DFT results

## GaN, rhenium replacing gallium, total magnetic moment 1 μB for q = +3 and 2 μB for q = +2
HSE06 results
(+3/+2) defect level above the top of the valence band: 0.47 eV
(+3/+2) defect level below the bottom of the conduction band: 2.74 eV

## monoclinic HfO₂ (P2₁/c, monoclinic), pair made of a vacancy on the oxygen sublattice and tin replacing hafnium, O sublattice position coordinated by 3 Hf atoms, mean separation 2.08 Å, total spin magnetization 1 μB (charge state -1), 0 μB (charge state -2)
HSE06 results
(-1/-2) defect level above the top of the valence band: 5.09 eV
(-1/-2) defect level below the bottom of the conduction band: 0.63 eV

## InGaZnO₄ (P2/m, monoclinic), technetium replacing gallium, ordered cations, ground-state configuration in each charge state
r2SCAN results
remark: not checked against measurements
(+2/+1) defect level above the top of the valence band: 1.29 eV
rate of change with pressure of E_T − E_V for the (+2/+1) level: -17 meV/GPa
∂(E_CBM − ε(+2/+1))/∂P: 37 meV/GPa

## hafnon (HfSiO₄), zinc replacing hafnium
HSE06 results
remark: the host's gap may be too narrow
(0/-2) defect level above the top of the valence band: 1.23 eV
(0/-2) defect level below the bottom of the conduction band: 5.98 eV

## low quartz (SiO₂), carbon replacing oxygen, total magnetic moment 2 μB for q = 0 and 1 μB for q = -1
r2SCAN results
remark: this method missed its lab check
(0/-1) defect level above the top of the valence band: 4.22 eV
(0/-1) defect level below the bottom of the conduction band: 2.39 eV

## substitutional C on the Se sublattice next to an adjacent V_Se in the same Se sublayer of unsupported monolayer 2H-WSe₂
r2SCAN+rVV10 results
remark: such values missed their lab check
(+1/0) defect level above the top of the valence band: -0.27 eV
(+1/0) defect level below the bottom of the conduction band: 1.97 eV
ε(+1/0) vs. vacuum: -5.62 eV
(0/-1) defect level above the top of the valence band: 0.97 eV
(0/-1) defect level below the bottom of the conduction band: 0.73 eV
ε(0/-1) vs. vacuum: -4.37 eV

## beta-Ga₂O₃ (C2/m, monoclinic), technetium replacing gallium, Ga sublattice position coordinated by 6 O atoms, mean separation 2.00 Å, total spin magnetization 3 μB (charge state +1), 2 μB (charge state 0)
HSE06 results
(+1/0) defect level above the top of the valence band: 3.55 eV
(+1/0) defect level below the bottom of the conduction band: 0.66 eV

## alpha-Al2O3 (R-3c), Sb on Al's site, net spin 1 μB at charge +1 and 0 μB at charge 0
HISS results
remark: one charge is never the lowest (negative U); this method missed its lab check
(+1/0) defect level above the top of the valence band: 4.77 eV
(+1/0) defect level below the bottom of the conduction band: 4.68 eV

## cristobalite-like GeSe2 (I-42d), Sb on Se's site
DD-RSH-CAM results
remark: this method missed its lab check
(+1/0) defect level above the top of the valence band: 1.00 eV
(+1/0) defect level below the bottom of the conduction band: 1.87 eV
(0/-1) defect level above the top of the valence band: 1.89 eV
(0/-1) defect level below the bottom of the conduction band: 0.98 eV

## LiNbO3-type LiTaO₃, aluminum replacing lithium
DD-RSH-CAM results
(+2/+1) defect level above the top of the valence band: 5.91 eV
(+2/+1) defect level below the bottom of the conduction band: 0.71 eV

## 3C-SiC (F4̄3m, cubic), tungsten replacing silicon, ground-state structure at each charge state q
HSE06 results
remark: not checked against measurements
(+2/+1) defect level above the top of the valence band: 1.10 eV
rate of change with pressure of E_T − E_V for the (+2/+1) level: 6 meV/GPa
∂(E_CBM − ε(+2/+1))/∂P: -9 meV/GPa

## substitutional Sb on the Mo site in freestanding 2H-MoS₂ monolayer
r2SCAN+rVV10 + spin-orbit coupling results
remark: such values missed their lab check
(+1/0) defect level above the top of the valence band: -0.01 eV
(+1/0) defect level below the bottom of the conduction band: 1.74 eV
ε(+1/0) vs. vacuum: -6.14 eV
(0/-1) defect level above the top of the valence band: 0.83 eV
(0/-1) defect level below the bottom of the conduction band: 0.90 eV
ε(0/-1) vs. vacuum: -5.29 eV

## an adatom of K on free-standing monolayer 2H-WS2
HSE06 results
remark: a shallow level, mostly set by the cell's size; depends on the cell's size; such values missed their lab check
(+1/0) defect level above the top of the valence band: 1.92 eV
(+1/0) defect level below the bottom of the conduction band: 0.44 eV
ε(+1/0) vs. vacuum: -4.20 eV

## cubic CdS (F4̄3m, cubic), antimony replacing sulfur
HSE06 results
remark: a charge may not be stable; an unsure finite-size correction; not checked against measurements
(+5/+3) defect level above the top of the valence band: 0.11 eV
(+5/+3) defect level below the bottom of the conduction band: 2.00 eV

## beta-Si₃N₄, pair made of hydrogen at an interstitial site and carbon replacing silicon, net magnetization 1 μB (q = -2), 0 μB (q = -3), metastable geometry for q = -2
r2SCAN results
remark: one charge is never the lowest (negative U); this method missed its lab check
(-2/-3) defect level above the top of the valence band: 3.25 eV
(-2/-3) defect level below the bottom of the conduction band: 1.74 eV

## free-standing 2H-MoTe₂ monolayer with an adsorbed F atom
dielectric-dependent range-separated hybrid r2SCAN results
remark: such values missed their lab check
(+1/0) defect level above the top of the valence band: 0.61 eV
(+1/0) defect level below the bottom of the conduction band: 1.30 eV
ε(+1/0) vs. vacuum: -4.79 eV
(0/-1) defect level above the top of the valence band: 0.84 eV
(0/-1) defect level below the bottom of the conduction band: 1.06 eV
ε(0/-1) vs. vacuum: -4.56 eV